[ωB97X-D3(BJ)] ligand redistribution NbH₃Cl₂(g) + BH₃(g) → NbH₄Cl(g) + BH₂Cl(g): Nb-H distance (new bond, first product) = 1.78 angstrom, Mayer bond order (MBO) of the newly formed Nb–H bond in the first product = 0.96, charge on Nb in the first product from Hirshfeld population analysis = 0.66 e